First-principles data

When In9AlGa2Te3Se9 in P31m is calculated with r2SCAN+D3(BJ)-ATM+SOC (remark: doubtful: it includes the strain energy of another functional's geometry), the energy of mixing from In3GaTeSe3 and In3AlTeSe3 in the P3m1 structure is -0.516 meV/atom. We ran r2SCAN+D3(BJ)-ATM+SOC on In9Al2GaTe3Se9 in P31m (remark: doubtful: it includes the strain energy of another functional's geometry) and found that its energy of mixing from In3GaTeSe3 and In3AlTeSe3 in the P3m1 structure is -0.604 meV/atom.